Computed values

We ran HISS on a near-interface V_Ga at Al2SiO5/GaN(0001) (d = 3.5 Å into GaN from interface 1, the (0001) (Ga-polar) face of GaN against Al2SiO5, 4-fold N coordination, Fermi level at the GaN valence-band maximum, vs. α-Ga) (remark: one site in one model; the defect moves or rebonds away from this site; includes a wider rearrangement of the stack; not converged with the cell's size; a hybrid's energy for a metal is a doubtful reference; not checked against measurements) and found that its defect formation energy in charge state +3 is 1.21 eV and its defect formation energy in charge state +2 is 2.99 eV. We ran HSE06 on r2SCAN+rVV10 geometries on monoclinic (P21/c) ZrO2 with Al on 3.12% of the cation sites and V on 3.12% of the cation sites (stress-free, one quasi-random Zr30AlVO64 cell) (remark: not checked against measurements) and found that its E − E_Pca2_1 is -61.3 meV per formula unit. When the aqueous conversion of [Pb(C2H5O7P2)(H2O)3]⁻ (roughly square pyramidal, singlet, ligand bound by 2 phosphoryl O, protonated at alcohol O and phosphoryl O) to [Pb(C2H5O7P2)(H2O)]⁻ (seesaw, singlet, ligand bound by 3 phosphoryl O, protonated at alcohol O and phosphoryl O) (balanced by liquid water; ligand, in any protonation state: 1-hydroxyethane-1,1-diphosphonate) is calculated with PBE0-D3(BJ)/SMD//B3LYP-D4 with no outer waters (remark: not checked against measurements), the standard-state Gibbs free energy change (25 °C) is -25.0 kJ mol⁻¹. We ran transition-state theory on r2SCAN+rVV10 on the reaction N-H* + AlMe3 → N-AlMe2* + CH4 (first ligand exchange) on TiN(111) where the next N layer is entirely NH (A = 0.93 nm² per surface cell) (remark: this method missed its lab check on barriers) and found that its log10 of the rate coefficient in s⁻¹ for crossing the barrier out of the adsorbed state at 300 °C is 7.3 and its log10 of the rate coefficient in s⁻¹ for crossing the barrier out of the adsorbed state at 400 °C is 8.0. When Ni on Ge's site in rutile GeO2 (P42/mnm) (charge -1, spin 1/2, about D2h symmetry, nucleus: Ni with 6 O at 1.88 to 2.00 Å, part of the defect and with the most spin) is calculated with r2SCAN on HSE06 geometries (remark: transition-metal guests' couplings missed their lab check; the orbital term is left out, and may be large), the ⁶¹Ni anisotropic hyperfine coupling (A∥ − A_iso)/2 is -70.2 MHz. When the reaction Ir(acac)3(g) + 9 H2O(g) → Ir(s) + 15 CO(g) + 39/2 H2(g) (acac: acetylacetonate) is calculated with RPBE//rev-vdW-DF2 (remark: this method missed its lab check, putting depositions too far uphill), the ΔEel for the reaction is 20.56 eV, the reaction Gibbs energy at 200 °C with all gaseous species at partial pressures of 1 bar is -0.13 eV, the reaction Gibbs energy at 300 °C with all gaseous species at partial pressures of 1 bar is -3.47 eV and the reaction Gibbs energy at 400 °C with all gaseous species at partial pressures of 1 bar is -6.85 eV. We ran BEEF-vdW on rev-vdW-DF2 geometries on an ordered monolayer of C6H6O (R-OH → RO* + H*, R = phenyl, H* on a surface anion) on clean monoclinic ZrO2(001) (remark: not checked against measurements; the surface may rebuild to a lower form; a small difference, which magnifies errors) and found that its differential reaction energy per molecule from 2.48 to 3.73 molecules/nm² (negative = favorable) is -1.3 eV. We ran r2SCAN ΔSCF on r2SCAN+rVV10 geometries on a W atom (in Cl4W; bonded to 4 Cl, and to 3 Rh of the surface) of the adsorbed product of the step WCl5 → WCl4* + Cl* on bare Rh(111) (coverage 1.01 per nm²) (remark: its lab check passed, but had no case like this; its calibration, in a metal, may not carry over; the product may have lower forms; less sure for a transition metal in a compound) and found that its W 4f7/2 BE (vs. EF, one-point calibration to experiment) is 32.50 eV. When one impact of a neutral 50 eV Ar atom on MoS2 (monolayer) (incidence angle 75° from the surface normal, impact parameters 1.18 and 0.63 Å to two top-layer S atoms, slab at 0 K, at peak force on the projectile) is calculated with RPBE on r2SCAN geometries (remark: not checked against measurements; one trajectory, not a mean), the potential energy referenced to the undisturbed surface and a distant projectile is 6.43 eV. We ran r²SCAN on an O atom (bonded to 1 In and 2 Ga; 3.98 Å from the defect) at interstitial H (charge -1; as H on metal; nearest metals Ga at 1.8 Å, In at 1.9 Å, Ga at 2.2 Å, Ga at 3.2 Å and Ga at 3.3 Å) in In-Ga-Zn oxide (amorphous, 1:4:1 metal atomic ratio) (remark: not checked against measurements; a learned potential made the glass; usually not the lowest form at this charge; includes a lasting rearrangement of the glass; without the cell's charged background, about 0.2 eV higher per unit of positive charge; with the core hole its sign may differ) and found that its initial-state ΔBE(O 1s) vs. the O mean in the defect-free film is -0.18 eV and its initial-state chemical shift of the O 1s XPS binding energy from the same atom's defect-free value is 0.31 eV. When the reaction Al(CH3)2Cl2* → Al(CH3)Cl2* + CH3* on Al-terminated Ni2Al3(10-11) is calculated with rev-vdW-DF2 (remark: this method missed its lab check), the activation barrier relative to the adsorbed reactant is 0.38 eV. When an In atom (bonded to 5 O; 2.97 Å from the defect) at an O vacancy (charge 0; the missing O was bonded to 2 In and 1 Zn; nearest metals In at 2.0 Å, Zn at 2.3 Å, In at 2.6 Å, Zn at 2.6 Å and In at 3.0 Å) in In-Ga-Zn oxide (amorphous, 2:1:3 metal atomic ratio) is calculated with r²SCAN (remark: such values missed their lab check, which had only other elements; a learned potential made the glass; it may ionize in a larger cell), the C_Q(¹¹⁵In) is -141 MHz and the asymmetry parameter of the nuclear quadrupole interaction is 0.82. When the CH–O bond-breaking step HCO* → CH* + O* on Ni-terminated δ-Ni2Si(100) (b < a < c) with 15.3 Si nm⁻² preadsorbed (in-plane cell area 1.05 nm²) is calculated with r2SCAN+rVV10//rev-vdW-DF2 (remark: not checked against measurements), the reaction energy at infinite separation of the adsorbed species is -1.93 eV. When a Zn atom occupying a Ga lattice site (Zn_Ga) in corundum-type Ga2O3 (charge state +1, 2 unpaired electrons, free-carrier scattering neglected, defect concentration 1 × 10²⁰ cm⁻³, directionally averaged) is calculated with PBEsol (partly with r2SCAN force constants) + T-matrix and Boltzmann transport (remark: the same calculation in r2SCAN missed its lab check on dopants that give free carriers; the defect's scattering is probably a little low; leaves out scattering by the defect's spin or reorientation; the change in the bonds probably reaches beyond the atoms calculated; sensitive to a small gap between the defect's levels), the lattice thermal conductivity κL at 200 K is 22.9 W/mK, the lattice thermal conductivity κL at 400 K is 10.3 W/mK and the lattice thermal conductivity κL at 600 K is 6.81 W/mK. We ran r²SCAN on Au on Zn's site in wurtzite ZnO (P63mc) (charge +1, Au relaxed off the site) and found that its off-centre shift of gold relative to the lattice site is 0.62 Å. We ran r²SCAN on an O atom occupying an As lattice site paired with an O atom occupying an As lattice site (O_As–O_As) in ZB GaAs (charge +2, C2v symmetry, local vibrational mode: the 5th highest of 6, shared by the defect's O and O) and found that its ¹⁶O → ¹⁸O isotope shift of the harmonic frequency (both defect O atoms substituted) is -12.0 cm-1. When the reaction of HBr with Al(OH)2(PH2)(H2O) in water to give PH3 and AlBr(OH)2(H2O) (undissociated species, c = 1 mol/L, pure H2O as implicit solvent only) is calculated with ωB97M-V/C-PCM//B3LYP-D4 (remark: checked against only a few measurements), the ΔG at 25 °C is -131.0 kJ mol⁻¹. When (La, Al) co-doped Ruddlesden-Popper Sr5Ti4O13 (1 La on Sr sites and 1 Al on Ti sites per 2 formula units) (lowest-energy arrangement found, stress-free, space group C2, axes of the ideal Ruddlesden-Popper cell with a ≤ b) is calculated with r2SCAN+rVV10 (remark: not checked against measurements; functionals disagree on whether it's polar; includes local shifts around the defects), the mean polar off-centring of titanium along the a axis is 0.000 Å, the average polar shift of Ti in the b direction is 0.000 Å and the average c-axis polar displacement of titanium atoms is 0.004 Å. We ran PBEsol with a finer k-mesh on r2SCAN+rVV10 geometries on a shorted metal-ferroelectric-metal structure of Pca2_1 ZrO2(001) with W(110) as top and bottom electrodes (8 cation planes thick, bcc W strained to fit the film, abrupt single-domain model, polarization counted from cubic fluorite, with 1/2 O added and 1/2 H added for each outermost cation at its top interface, polarized away from the top interface) (remark: the same calculation in HSE06 missed its lab check) and found that its EC − EF at the interface that the polarisation points away from is 1.17 eV, its Φn (P pointing toward the interface) is 1.63 eV, its p-type Schottky barrier with polarisation pointing away from the interface is 2.67 eV and its φBp at the interface where P points from the film into the electrode is 2.21 eV. We ran r²SCAN on an O atom (bonded to 3 In and 1 Zn; 2.64 Å from the defect) at an O vacancy holding one H (charge +1; as H on metal; the missing O was bonded to 2 In and 2 Zn; nearest metals Zn at 1.7 Å, Zn at 1.8 Å, In at 2.5 Å, In at 2.7 Å and Zn at 3.6 Å) in In-Ga-Zn oxide (amorphous, 3:1:1 metal atomic ratio) (remark: such values missed their lab check; a learned potential made the glass) and found that its nuclear quadrupole coupling constant C_Q of ¹⁷O is 1.61 MHz and its asymmetry parameter of the nuclear quadrupole interaction is 0.72. When ZrHBr3 on the Al-terminated (110) surface of D0₂₃ ZrAl3 is calculated with rev-vdW-DF2 (remark: this method missed its lab check), the formation energy with Zr(s), HBr(g) and H2(g) as reference states is -6.61 eV. When an Ca atom inserted into amorphous La2Si2O7 (charge state +2, averaged over cells) is calculated with r²SCAN (remark: a learned potential made the glass), the Q_Bader(Ca) at the saddle point of the migration path is 1.60 e, the total magnetic moment at the transition state of migration is 0.0 Bohr magnetons, the d_min(Ca–X), X = any atom, migration saddle point is 2.28 Å and the saddle-point strain energy of the amorphous network during migration is 2.76 eV. When F-43m SiGe containing 7.3×10²⁰ cm⁻³ of Mn_Ge defects (3.12% of Ge sites) (neutral dopants arranged periodically in an ordered alloy, fixed undoped r2SCAN cell, without spin-orbit interaction) is calculated with HSE06 on r2SCAN geometries (remark: not checked against measurements; the valence band edge is ill-defined), the centroid of the lowest minority-spin Mn d-derived conduction-band level above the VBM is 2.29 eV, the bottom of the lowest-lying minority-spin manganese d band in the conduction band above the valence-band edge is 2.25 eV, the upper edge of the lowest minority-spin Mn d band in the conduction band, above the VBM is 2.32 eV, the fractional occupation of the lowest minority-spin Mn d level in the CB is 0.0 % and the share on Mn of the lowest minority-spin Mn d level in the conduction band is 37 %. When Zr on Hf's site next to a vacancy of O in HfO2 (Pca21) (charge -1, spin 1/2, on the O site with 4 Hf at a mean 2.18 Å, about C1 symmetry, nucleus: Hf with 6 O at 2.08 to 2.20 Å, 3.33 Å from the atom with the most spin) is calculated with r2SCAN on HSE06 geometries (remark: the electron may be partly the host's own), the net spin within the atom's Voronoi cell is 0.101 electrons.